Computed values

| Formula | Functional | Remark | Reaction energy (each species adsorbed separately) [eV] |
|---|---|---|---|
| CH₃C(CH₃)CH₃* → CH₃C(CH₂)CH₃* + H* on Ru(101̄1) | RPBE//rev-vdW-DF2 | not checked against measurements | -0.77 |